Computed values

DFT (LDA) gives Ag₃LaZr₂ in P4/mmm, no. 123 (remark: doubtful: it includes the strain energy of another functional's geometry) an E_form of -0.08 eV atom⁻¹.
DFT (r2SCAN) gives CoRu₄V₅ in P4/mmm, no. 123 an E_form of -0.29 eV atom⁻¹.
hybrid DFT (HSE06) gives CeFeGe₂ in Cmcm, no. 63 an E_form of -0.19 eV atom⁻¹.
DFT-PBEsol predicts that Hf₆RhSn₂ in P6̄2m, no. 189 has an E_form of -0.50 eV atom⁻¹.